DFT results

triclinic HPRb (P1, no. 1), on the lattice of CsPH by HSE06 hybrid DFT -> bulk modulus 5 GPa
tetragonal AgCo8 (I4/mmm, no. 139) by PET-OMat-S (machine-learned potential) -> bulk modulus 163 GPa
rhombohedral ClCsF6 (R-3, no. 148) by PET-MAD-S 1.6+D3(BJ) (machine-learned potential) -> bulk modulus 19 GPa
orthorhombic gallium tantalate (Cmmm, no. 65) by PET-OMat-S (machine-learned potential) -> bulk modulus 180 GPa
trigonal Cl6CsIrZn (P312, no. 149) by SevenNet-l3i5+D3(BJ) (machine-learned potential) -> bulk modulus 24 GPa
Ta3Ru (Pm-3n) by PET-OMat-S (machine-learned potential) -> bulk modulus 214 GPa
RbHSe (P21/m) by BEEF-vdW -> bulk modulus 10 GPa
In4Co (Ibam) by PET-OMat-S (machine-learned potential) -> bulk modulus 53 GPa